With HSE06, we obtain for TaAu [P4/nmm] ((4,4) superlattice) (remark: doubtful: it includes the strain energy of another functional's geometry) a ΔE_f of -0.09 eV atom⁻¹.